DFT results

transition-state theory on HSE06-D3(BJ)//r²SCAN+rVV10 predicts that the reaction O-[C3H9Si]* + Ru(EtCp)2 → O-Ru(EtCp)* + [C3H9Si]EtCp (Ru(EtCp)2 = bis(ethylcyclopentadienyl)ruthenium) at a full inhibitor layer of hexamethyldisilazane (bound by SiMe3(NHSiMe3) + H* → SiC3H9* + SiC3H11N; 2.8 per nm²), less one molecule per cell, on amorphous SiO2 with 4.1×10¹⁴ OH/cm² (A = 1.45 nm², P = 10 Pa) (remark: not checked against measurements; a higher saddle may lie on the way; from a constrained structure, not a true saddle; one patch of a glass that a learned potential made; the separated products may be too high; the slab has a lower form; with estimated vibrations) has a log₁₀ of the net reaction rate per surface site (s⁻¹) at 150 °C, side reactions ignored of -43.6, a log₁₀ of the net reaction rate per surface site (s⁻¹) at 250 °C, side reactions ignored of -35.9 and a log₁₀ of the net reaction rate per surface site (s⁻¹) at 350 °C, side reactions ignored of -30.7.